DFT results

DFT-r2SCAN gives tetragonal Ac$_2$Al$_9$ in I4/mmm, #139 a total magnetic moment per atom of 0.00 μ_B/atom.

DFT-r2SCAN gives Mg2Zn22S23 in Pm a mean atomic volume of 19.9 Å^3/atom.

DFT-r2SCAN gives H at an interstitial site in hexagonal Mn$_5$Si$_3$ in P6$_3$/mcm, #193 an E$_b$ of one added H atom of -0.02 eV and a relaxation volume of one H interstitial of 1.5 Å^3.

RPBE gives the (010) surface of Ni3Cd2Sn in Fmm2 (slab: large) (remark: relaxed again to a volume 9% larger than its try's) a DFT (RPBE) adsorption energy for H* of 0.66 eV.